Calculated properties

Q: What does rSCAN give for TaSiC2 in P3m1 (on the lattice of VSiC2)?
A: The density of states within about 0.2 eV of the Fermi level is 0.238 states/eV per atom.